orthorhombic CaBr₂ by r2SCAN+rVV10 => C11 34.4 GPa, C12 24.2 GPa, C13 15.3 GPa, C22 38.5 GPa, C23 18.7 GPa, C33 42.6 GPa
Y2Co3Al (P63/mmc) by r²SCAN => mean Bader charge on yttrium atoms 1.45 e, mean Bader charge on cobalt atoms -0.96 e, mean Bader charge on aluminum atoms -0.04 e
rhombohedral K₃GaF₆ (#148) by r2SCAN shifted to the HSE06 gap => static index of refraction (electronic only) 1.40, electronic part of the relative permittivity (ε_el) 1.96, n at 589 nm 1.40, long-wavelength birefringence 0.002, double refraction for 589 nm light 0.002, Abbe's number 110
Rh5Sb (Cmmm) by r²SCAN => Re(ε) at 633 nm -14, Im(ε) at 633 nm 30
orthorhombic LaPd₁₀Pt₂ (#69) by r²SCAN => atomic volume 16.7 Å^3/atom
monoclinic MgAgAu₂Zn (#11) by r²SCAN => volume-normalized absorption cross section of a small nanosphere in water (400–700 nm) 19 μm²/μm³, volume-normalized absorption cross section of a small nanosphere in water (700–1350 nm) 2.2 μm²/μm³
Eu2Co2O2SeS (P3m1) by r²SCAN => mean Eu Bader volume 18.0 Å3, mean Co Bader volume 13.1 Å3, mean O Bader volume 14.7 Å3, mean Se Bader volume 27.5 Å3, mean S Bader volume 24.5 Å3
tetragonal SrRhSn₅ (#123) by r²SCAN => mean Bader charge on strontium atoms 1.31 e, mean Bader charge on rhodium atoms -0.85 e, mean Bader charge on tin atoms -0.09 e
cubic Ti₃CoAl₂C (#227) by r²SCAN (remark: metallic, and in good metals electrons carry most of the heat) => B/G 1.61, longitudinal sound velocity 8.15 km/s, speed of sound (transverse waves) 4.74 km/s, average sound velocity 5.26 km/s, characteristic Debye temperature Θ 664 K, minimum phonon thermal conductivity 1.8 W/m-K
Ho5CoSb2 (Pnma) by r2SCAN+rVV10 => C11 113 GPa, C12 52.4 GPa, C13 35.1 GPa, C22 112 GPa, C23 55.3 GPa, C33 100 GPa
trigonal BaSrVF₆ (#163) by r2SCAN+U => atomic volume 18.3 Å^3/atom
orthorhombic SrLaSi₂ (#63) by r²SCAN => C44 28.8 GPa, C55 62.1 GPa, C66 39.2 GPa
hexagonal LuNi₄B (#191) by r²SCAN => incompressibility 183 GPa
cubic Ti₃VN (#221) by r²SCAN => shortest Ti–N distance 2.06 Å, shortest Ti–V distance 2.91 Å
rhombohedral PrMg₂Ni₉ (#166) by r²SCAN => shear modulus 67.5 GPa, Young modulus 175 GPa, Poisson ratio 0.30, volumetric mass density 7.45 g/cc, modulus of hydrostatic compression 143 GPa, universal anisotropy factor A_U 0.21
monoclinic Sn₄GeSe₆ (#9) by r2SCAN+rVV10 shifted to the HSE06 gap => static index of refraction (electronic only) 3.31, electronic part of the relative permittivity (ε_el) 11.0, n at 589 nm 3.74, long-wavelength birefringence 0.595, double refraction for 589 nm light 0.494, threshold energy for direct absorption of 1 per micrometer 1.25 eV
monoclinic Li₂Y₂USe₆ (#12) by r2SCAN+rVV10 => shortest U–Se distance 2.81 Å, shortest Li–Se distance 2.82 Å, shortest Y–Se distance 2.84 Å
orthorhombic Ca₂Zn₃Bi₄ (#64) by r2SCAN+rVV10 => worst-axis ρ_0λ 87.6 ×10⁻¹⁶ Ω m²
monoclinic CaYAl₃O₇ (#4) by r²SCAN => mean Bader charge on calcium atoms 1.64 e, mean Bader charge on yttrium atoms 2.30 e, mean Bader charge on aluminum atoms 2.55 e, mean Bader charge on oxygen atoms -1.66 e
monoclinic RbGd(SeO₄)₂ (#12) by HSE => calculated lowest direct bandgap 6.12 eV
Bi2Fe2Al2O9 (Pbam) by r2SCAN+U => m_h* (∥ c) 1.4 m_0, a-axis hole mass m_h,a 7.0 m_0, hole eff. mass (b direction) 24 m_0
CaF2-type FeSi₂ by r²SCAN => Re(ε) at 633 nm -9.8, Im(ε) at 633 nm 7.8
orthorhombic CeCoCd (#63) by r²SCAN => atomic volume 19.9 Å^3/atom
rhombohedral RbPu₃I₈ (#166) by r2SCAN+rVV10 => net magnetization 1.42 μB per atom